According to HSE06, InGaAlP3 (space group Pmm2) has a calculated band gap of 2.06 eV.
According to PBE, Y5Pt2Bi (space group I4/mcm) has a calculated band gap of 0.00 eV.
At the PBE0 level, zinc-blende indium nitride shows a calculated band gap of 0.99 eV. As measured, it has a band gap of 0.61 eV (zincblende, direct).
At the HSE06@PBE level, BaSrHf2O6 (barium strontium hafnium oxide) (space group No. 123) shows a calculated band gap of 5.40 eV.